Compound & Symmetry & System & Functional & Remark & Result \\
\hline
beta-Si3N4 & P63/m & B on Si's site next to Ti on Si's site, in its lowest form at each charge & r2SCAN & not checked against measurements & relaxation volume ΔV_rel of the -1 charge state, Fermi energy at the valence band edge -0.1 Å^3; trace of the relaxation volume tensor for q = -1, EF at the CBM -2.4 Å^3; formation energy shift per percent of tensile biaxial (001) strain, q = -1, at EF = EV 44 meV/%; strain sensitivity of the defect formation energy under [100] uniaxial tensile stress, signed minimum over orientations (q = -1, Fermi level at VBM) -33 meV/%; upper limit over orientations of the formation energy vs. tensile strain slope, uniaxial stress along [100], charge -1, Fermi energy at the valence band edge 37 meV/% \\
zinc-blende indium phosphide & - & Pt_In defect, in its lowest form at each charge & DD-r2SCAN & the spin is unsure & relaxation volume ΔV_rel of the +1 charge state, Fermi energy at the valence band edge -12.8 Å^3; trace of the relaxation volume tensor for q = +1, EF at the CBM 1.2 Å^3; minimum dE_f/dε over defect orientations for biaxial tensile strain in the (001) plane, q = +1, EF at the VBM -15 meV/%; max. slope of formation energy vs. (001) biaxial tensile strain across orientational variants of the defect, q = +1, EF = VBM 85 meV/%; strain sensitivity of the defect formation energy under [110] uniaxial tensile stress, signed minimum over orientations (q = +1, Fermi level at VBM) -7 meV/%; upper limit over orientations of the formation energy vs. tensile strain slope, uniaxial stress along [110], charge +1, Fermi energy at the valence band edge 42 meV/% \\
Al3Sc (scandium trialuminide) & Pm-3m & H_i-V_Sc pair, in a hole beside the vacant site & r2SCAN & - & Ω_rel (supercell size: 216 sites) -5.1 Å^3; distance from the point-defect atom to the closest scandium atom 2.01 Å; d(H–vac) 2.03 Å; Bader charge of the H defect atom -1.21 e \\
monoclinic hafnium oxide & P21/c & Nb_Hf-Sc_Hf pair, in its lowest form at each charge & DD-r2SCAN & not checked against measurements & V_rel (q = 0) -3.4 Å^3; slope of the defect formation energy versus biaxial strain in the (001) plane (tensile positive) for charge state 0 76 meV/%; formation energy change per unit tensile strain under [100] uniaxial stress, defect charge 0 20 meV/% \\
m-zirconia & - & Mg_Zr-Sc_Zr pair, in its lowest form at each charge & DD-r2SCAN & the pair may not be bound; not checked against measurements & relaxation volume ΔV_rel of the -3 charge state, Fermi energy at the valence band edge 4.0 Å^3; trace of the relaxation volume tensor for q = -3, EF at the CBM 3.1 Å^3; formation energy shift per percent of tensile biaxial (001) strain, q = -3, at EF = EV -91 meV/%; rate of change of formation energy with axial tensile strain, stress applied along [100] only, charge -3, electron chemical potential at the valence band maximum -134 meV/% \\
alpha-Al2O3 & R-3c & Ca on Al's site next to Mg on Al's site, in its lowest form at each charge & r2SCAN & the pair may not be bound; not checked against measurements & relaxation volume ΔV_rel of the -2 charge state, Fermi energy at the valence band edge 17.4 Å^3; trace of the relaxation volume tensor for q = -2, EF at the CBM 1.5 Å^3; formation energy shift per percent of tensile biaxial (001) strain, q = -2, at EF = EV -698 meV/%; strain sensitivity of the defect formation energy under [100] uniaxial tensile stress, signed minimum over orientations (q = -2, Fermi level at VBM) -259 meV/%; upper limit over orientations of the formation energy vs. tensile strain slope, uniaxial stress along [100], charge -2, Fermi energy at the valence band edge -234 meV/% \\
quartz (silica) & P3221 & Ge_Si-O_i pair, in its lowest form at each charge & r2SCAN & not checked against measurements & relaxation volume ΔV_rel of the -1 charge state, Fermi energy at the valence band edge 14.1 Å^3; trace of the relaxation volume tensor for q = -1, EF at the CBM -0.8 Å^3 \\
zinc-blende gallium arsenide & F-43m & Mo_Ga defect, in its lowest form at each charge & DD-r2SCAN & the spin is unsure & V_rel (q = 0) 3.1 Å^3; biaxial strain coefficient of the defect formation energy ((001) plane, tensile positive), lowest value over all orientations, charge state 0 -24 meV/%; max. slope of formation energy vs. (001) biaxial tensile strain across orientational variants of the defect, charge 0 -1 meV/%; dE_f/dε for uniaxial stress ∥ [110] (ε > 0 in tension, q = 0, min. over orientations) -12 meV/%; strain derivative of the defect formation energy for uniaxial stress along [110] (tensile strain positive), charge state 0, maximum over defect orientations -1 meV/% \\
monoclinic gallium oxide & - & Hf_Ga-Zn_Ga pair, in its lowest form at each charge & r2SCAN & not checked against measurements & relaxation volume ΔV_rel of the +1 charge state, Fermi energy at the valence band edge 10.6 Å^3; trace of the relaxation volume tensor for q = +1, EF at the CBM 17.8 Å^3 \\
cubic Y2O3 & Ia-3 & Ca on Y's site next to Si on Y's site, in its lowest form at each charge & HSE06 & not checked against measurements & V_rel (q = 0) -9.6 Å^3; biaxial strain coefficient of the defect formation energy ((001) plane, tensile positive), lowest value over all orientations, charge state 0 35 meV/%; max. slope of formation energy vs. (001) biaxial tensile strain across orientational variants of the defect, charge 0 126 meV/%; dE_f/dε for uniaxial stress ∥ [110] (ε > 0 in tension, q = 0, min. over orientations) -1 meV/%; strain derivative of the defect formation energy for uniaxial stress along [110] (tensile strain positive), charge state 0, maximum over defect orientations 54 meV/% \\
VSi2 & P6222 & F migration by the interstitial mechanism, at the highest saddle for diffusion in three dimensions, F next to 2 Si and 1 V & r2SCAN & rough, from a coarse k-mesh & relaxation volume ΔV_rel 15.5 Å^3 \\
wurtzite BeO & P63mc & Li on Be's site next to interstitial H, in its lowest form at each charge & HSE06 & not checked against measurements & relaxation volume ΔV_rel of the +1 charge state, Fermi energy at the valence band edge 7.1 Å^3; trace of the relaxation volume tensor for q = +1, EF at the CBM 15.1 Å^3; formation energy shift per percent of tensile biaxial (001) strain, q = +1, at EF = EV -92 meV/%; strain sensitivity of the defect formation energy under [100] uniaxial tensile stress, signed minimum over orientations (q = +1, Fermi level at VBM) -39 meV/%; upper limit over orientations of the formation energy vs. tensile strain slope, uniaxial stress along [100], charge +1, Fermi energy at the valence band edge -32 meV/% \\
zinc-blende gallium phosphide & - & Mg_Ga-V_P pair, in its lowest form at each charge & r2SCAN & not checked against measurements & relaxation volume ΔV_rel of the -2 charge state, Fermi energy at the valence band edge -14.7 Å^3; trace of the relaxation volume tensor for q = -2, EF at the CBM -8.6 Å^3; minimum dE_f/dε over defect orientations for biaxial tensile strain in the (001) plane, q = -2, EF at the VBM 22 meV/%; max. slope of formation energy vs. (001) biaxial tensile strain across orientational variants of the defect, q = -2, EF = VBM 234 meV/%; strain sensitivity of the defect formation energy under [110] uniaxial tensile stress, signed minimum over orientations (q = -2, Fermi level at VBM) -24 meV/%; upper limit over orientations of the formation energy vs. tensile strain slope, uniaxial stress along [110], charge -2, Fermi energy at the valence band edge 141 meV/% \\
rutile germanium dioxide & P42/mnm & As_Ge-As_Ge pair, in its lowest form at each charge & r2SCAN & the pair may not be bound; not checked against measurements & relaxation volume ΔV_rel of the +2 charge state, Fermi energy at the valence band edge -0.4 Å^3; trace of the relaxation volume tensor for q = +2, EF at the CBM 16.1 Å^3; formation energy shift per percent of tensile biaxial (001) strain, q = +2, at EF = EV -19 meV/%; rate of change of formation energy with axial tensile strain, stress applied along [100] only, charge +2, electron chemical potential at the valence band maximum -5 meV/% \\
HfC (hafnium carbide) & Fm-3m & diffusion of interstitial B, at the highest saddle for diffusion in three dimensions, B next to 2 C & r2SCAN & rough, from a coarse k-mesh & relaxation volume ΔV_rel 10.3 Å^3 \\
diamond cubic silicon & Fd-3m & Bi_Si-V_Si pair, in its lowest form at each charge & DD-r2SCAN & the spin is unsure & relaxation volume ΔV_rel of the +1 charge state, Fermi energy at the valence band edge 2.7 Å^3; trace of the relaxation volume tensor for q = +1, EF at the CBM 0.0 Å^3; minimum dE_f/dε over defect orientations for biaxial tensile strain in the (001) plane, q = +1, EF at the VBM -27 meV/%; max. slope of formation energy vs. (001) biaxial tensile strain across orientational variants of the defect, q = +1, EF = VBM -10 meV/%; strain sensitivity of the defect formation energy under [110] uniaxial tensile stress, signed minimum over orientations (q = +1, Fermi level at VBM) -64 meV/%; upper limit over orientations of the formation energy vs. tensile strain slope, uniaxial stress along [110], charge +1, Fermi energy at the valence band edge 55 meV/% \\